Ga₂PSb (Ima2) by GGA-PBE -> energy difference ΔE with respect to the R3m ordered configuration -5.362 meV atom⁻¹